crystal; space group; case; method; remark; result
SiH2(NHtBu)2 adsorbed on Si(100)-(2×1), with one Cl on each dimer atom; -; coverage 0.42 per nm², intact; r²SCAN+rVV10; -; "deformation energy of the surface 0.00 eV; deformation energy of the adsorbate 0.01 eV; interaction energy of the deformed adsorbate and surface -0.50 eV; nonlocal dispersion term of the adsorption energy -0.38 eV"
ZrNi2Al5; I4/mmm; (110) top surface, current along [1-10], single crystal with fully diffuse surfaces; r²SCAN + a Boltzmann size-effect model; "not checked against measurements; its bulk resistivity comes from a calculation that missed its lab check"; "thin-film resistivity at 295 K (5 nm thick) 26.6 μΩ cm; thin-film resistivity at 295 K (10 nm thick) 19.1 μΩ cm; thin-film resistivity at 295 K (20 nm thick) 14.9 μΩ cm"
CH₃O adlayer on Si-terminated TaSi₂(10-12); -; 1.53 nm² surface supercell; rev-vdW-DF2; "the surface itself rearranges; may be far too high, as forms that rebuild the surface were set aside"; "work function (11.8 per nm²) 2.64 eV; mean Bader charge per adsorbate (11.8 per nm²) -0.82 e; work function (13.1 per nm²) 2.49 eV; mean Bader charge per adsorbate (13.1 per nm²) -0.83 e; work function (13.8 per nm²) 2.45 eV; mean Bader charge per adsorbate (13.8 per nm²) -0.83 e"
amorphous 4:1:1 indium-gallium-zinc oxide; -; "In atom (bonded to 4 O; 3.49 Å from the defect) at an O vacancy holding one H (charge +1; as H on metal; the missing O was bonded to 1 In and 2 Ga; nearest metals Ga at 1.8 Å, In at 2.3 Å, Ga at 2.7 Å, In at 3.6 Å and In at 3.6 Å)"; LAK on r²SCAN geometries; "such values missed their lab check, which had only other elements; a learned potential made the glass"; quadrupole coupling C_Q of ¹¹⁵In 158 MHz
atomic C adsorbed on Si-terminated C49-TiSi2(021) (axes a < c < b); -; -; rev-vdW-DF2; -; "net Bader charge on the adsorbate -2.25 e; work function change on adsorption (one adsorbate per 1.36 nm²) -0.06 eV; highest harmonic wavenumber of the adsorbate 910 cm-1"
H in the Mo Σ17 (530)[001] symmetric tilt GB (bcc); -; 0.87 nm² per solute atom; r2SCAN meta-GGA; only its sign was checked against measurements; "Rice-Wang change in the work of separation per solute atom (negative if embrittling) (solute at its most stable site on either fracture surface) -0.62 eV; change in the work of separation per area (solute at its most stable site on either fracture surface) -0.11 J/m²"
Pt interstitial within a freestanding 1T-PtS₂ monolayer; -; -; r²SCAN+rVV10; "the same atoms are lower as another defect; not checked against measurements"; "formation energy when neutral (from fcc Pt) 2.90 eV; formation energy when neutral (Pt-rich) 2.90 eV; formation energy when neutral (S-rich) 4.00 eV"
bare Ru(0001); -; "reaction [C6H5N]H* + Ta(NtBu)(NMe2)3 → [C6H5N]Ta(NtBu)(NMe2)2* + HNMe2 (Ta(NtBu)(NMe2)3 = (tert-butylimido)tris(dimethylamido)tantalum) at a full inhibitor layer of aniline (bound by aniline → C6H6N* + ½ H2; 1.9 per nm²), 1.57 nm² cell"; r²SCAN+rVV10; -; "Bader charge of the reacting H atom at the transition state 0.46 e; Bader charge of the reacting Ta atom at the transition state 2.54 e"
H_O (one H on an O site) in amorphous In-Ga-Zn oxide with In:Ga:Zn = 2:1:1; -; mean value over the sites; DD-PBE0; "a learned potential made the glass; not checked against measurements; some of its traps are shallow in r2SCAN, and may ionise in a larger cell"; "transition level below conduction band (+1/-1) -0.50 eV; transition level below conduction band (+1/-1, after any downhill hop at each charge) -0.61 eV"
hydroxylated w-ZnO(0001) with a bridging OH coverage of 5.6 nm⁻²; -; "surface Zn atom (bonded to 4 O; 1.2 Å below the adsorbate-free surface's top heavy atom; one of 3 alike) beside the adsorbed product of the step O-H* + InMe3 → O-InMe2* + CH4, θ = 0.92 nm⁻²"; r²SCAN+rVV10; "the slab has an unscreened polarization field; the product may have lower forms"; "shortest bond length Zn-O 1.96 Å; longest bond length Zn-O 2.06 Å"
SrTiO₃ with the perovskite structure; -; coherent (111) epilayer on SrMoO₃ substrate, SG Cc; r²SCAN+rVV10; "not checked against measurements; functionals give different space groups"; "strain energy relative to the stress-free cell 32.5 meV per formula unit; mean in-plane stress (positive if tensile) 5.2 GPa; imposed biaxial strain (positive if tensile) 1.63 %"
gaseous ZrCl2(NMe2)2; -; name: dichlorobis(dimethylamido)zirconium; binary-encounter-Bethe (BEB) theory on Hartree-Fock orbitals with an ωB97M-V threshold; "not checked against measurements; Hartree-Fock's electronic state may differ from DFT's"; "peak total electron-impact ionization cross section 24.9 Å²; electron energy at the peak of the ionization cross section 76 eV"
the reaction HCOOH* → HCO* + OH* on Rh(111) precovered with 6.0 CO per nm²; -; 1.01 nm² cell; harmonic transition-state theory on r²SCAN+rVV10//rev-vdW-DF2; "the same calculation in rev-vdW-DF2 missed its lab check on clean surfaces' barriers; the barrier may be too high, as the path starts above the reactants' lowest state; any barrier to entering the layer is left out; the slab's lower magnetic state isn't used"; log10 of the reaction probability per collision from the gas (300 °C, if the layer doesn't block it) -0.3
bare TiN(100); -; "MoCl5 adsorbed on a full inhibitor layer of CF3COOH (bound by CF3COOH → C2O2F3* + ½ H2; 5.6 per nm²), less one molecule per cell,, 1.78 nm² cell, gas at 10 Pa"; transition-state theory on r²SCAN+rVV10; "not checked against measurements; with estimated vibrations"; log10 of the equilibrium fractional coverage by the intact molecule, ignoring reactions (400 °C) -10.0
3C-SiC; F-43m; bromine incorporated on the carbon sublattice, 1×10²⁰ cm⁻³ of defects in the +3 charge state, neglecting phonon-carrier scattering; r²SCAN + T-matrix and Boltzmann transport; "this method missed its lab check on dopants that give free carriers; the defect's scattering is probably a little low; may not be converged in the phonon mesh"; "lattice thermal conductivity at 200 K 285 W/(m K); lattice thermal conductivity at 400 K 162 W/(m K); lattice thermal conductivity at 600 K 117 W/(m K)"
C; Fd-3m; substitutional vanadium impurity; r2SCAN meta-GGA; -; "unpaired electrons (charge +1) 0.0; unpaired electrons (charge 0) 1; unpaired electrons (charge -1) 2; local moment on the V atom (charge 0, in its PAW sphere) 0.90 μB; local moment on the V atom (charge -1, in its PAW sphere) 1.69 μB"